Simulation summary

According to DFT (PBE), RuFe (R-3m) (remark: not the ground state) has a magnetic moment of 0.97 μB/atom.
At the DFT-LDA level, MnNiP (Pnma) shows a magnetic moment of 0.60 μB/atom.
At the r2SCAN meta-GGA level, Na4Ti3Mn2O12 (P-3) shows a magnetic moment of 0.00 μB/atom.
At the LDA (VWN) level, TiCoGe (P-62m) shows a magnetic moment of 0.00 μB/atom.
Experiment gives Ni3Ga (Pm-3m) a saturation moment per atom of 0.029 μB (doped with 0.1 at.% Fe; printed per Fe atom, magnetization). At the DFT (PBE) level, Ni3Ga (Pm-3m) shows a magnetic moment of 0.19 μB/atom.
At the DFT-LDA level, CoSbO4 (I-4m2) (remark: doubtful) shows a magnetic moment of 0.11 μB/atom.
According to DFT (PBEsol), manganese monosulfide (P4/nmm) (P = 2 GPa) has a magnetic moment of 0.56 μB/atom.
According to DFT (PBE), Bi2RuAlO6 (P4/mmm) has a magnetic moment of 0.07 μB/atom.
At the DFT-LDA level, MnFeNi2 (I-4m2) (+2.4% (001) biaxial strain) (remark: not the ground state) shows a magnetic moment of 1.79 μB/atom.
At the DFT (PBE) level, CaCu5-type YNi5 (+3% (0001) biaxial strain, out-of-plane dimension fixed) shows a magnetic moment of 0.26 μB/atom.
At the HSE06 hybrid DFT level, manganese dibromide (C2/m) (P = 1.5 GPa) shows a magnetic moment of 0.00 μB/atom.
At the DFT (PBE) level, Y2RuAlO6 (Fm-3m) shows a magnetic moment of 0.09 μB/atom.
At the optB88-vdW level, FeI3O9 (P63) (under uniaxial strain of +0.8% in the [0001] direction) (remark: not the ground state; doubtful) shows a magnetic moment of 0.38 μB/atom.
At the DFT (PBEsol) level, La4Ni3O10 (I4/mmm) (+0.8% biaxial strain in the (001) plane) (remark: doubtful) shows a magnetic moment of 0.04 μB/atom.
According to DFT (PBEsol), ZrVTe8 (P422) (under uniaxial strain of +1% in the [110] direction) has a magnetic moment of 0.06 μB/atom.
At the DFT-LDA level, rubidium tetrachloroferrate(III) (P4/mmm) shows a magnetic moment of 0.00 μB/atom.
Measurements on SrRuO3 (orthorhombic) find a saturation moment per atom of 0.28 μB (low temperature). According to DFT-LDA, SRO (I4/mcm) has a magnetic moment of 0.17 μB/atom.
At the PBE+U level, Mg8GdNi4 (I4/mmm) shows a magnetic moment of 0.58 μB/atom.
At the PBE+U level, Ca3FeTa2O9 (C2) shows a magnetic moment of 0.27 μB/atom.
According to DFT-LDA, ZrTiCu2 (Cm) (+1% uniaxial strain along [001]) has a magnetic moment of 0.00 μB/atom.
At the HSE06 hybrid DFT level, Na2NiTiO4 (P2/m) (+1.5% (100) biaxial strain, out-of-plane dimension fixed) shows a magnetic moment of 0.25 μB/atom.
At the DFT (PBE) level, Ti2MnCo3 (Pmma) shows a magnetic moment of 0.98 μB/atom.
At the DFT (PBEsol) level, Ni4N (Pm-3m) (+1% biaxial strain in the (110) plane, other dimensions held) shows a magnetic moment of 0.30 μB/atom.
According to LAK, FeTaTe4 (P2/m) has a magnetic moment of 0.44 μB/atom.
According to WC, Fe5W3 (Im-3m) has a magnetic moment of 1.08 μB/atom.
At the optB88-vdW level, Fe4STe3 (Pmm2) (+1% biaxial strain in the (100) plane) (remark: doubtful) shows a magnetic moment of 0.58 μB/atom.
According to DFT (PBEsol), Na4RuIrO6 (C2) has a magnetic moment of 0.25 μB/atom.
When Ni (Fm-3m) is measured, the saturation moment per atom is 0.6 μB (bulk value). At the DFT (PBEsol) level, hexagonal close-packed nickel (initial structure: hcp) shows a magnetic moment of 0.61 μB/atom.
At the RPBE level, a two-dimensional (2D) nanosheet of V2SiO2 shows a magnetic moment of 0.63 μB/atom.
According to DFT (PBE), Fe2CoCu (P2/m) has a magnetic moment of 1.68 μB/atom.
At the DFT (PBE) level, CrZrCN (R3m) (-0.5% (0001) biaxial strain) (remark: not the ground state) shows a magnetic moment of 0.55 μB/atom.
At the SCAN level, PbLaFeTiO6 (F-43m) (remark: doubtful: the run may have ended in a false, metastable or unconverged electronic or spin state) shows a magnetic moment of 0.21 μB/atom.